First-principles data

## interstitial H close to the interfaces between SiO$_2$ and both polar basal faces of 4H-SiC (model 3), interface 2, 4H-SiC(000-1) (C face) against a-SiO$_2$, site 2.0 Å into the SiO$_2$, nearest neighbours 1 C for charge +1 and 1 C for charge -1
HSE06 hybrid DFT results
remark: one site in one model; includes a wider rearrangement of the stack; its rebonding leaves an atom further out short of a bond; the H stays a proton, with its electrons on the stack's own atoms; its depth differs with its charge; this method missed its lab check
disproportionation energy U_eff for 2 D^q → D^(q+1) + D^(q−1), q = 0: -1.16 eV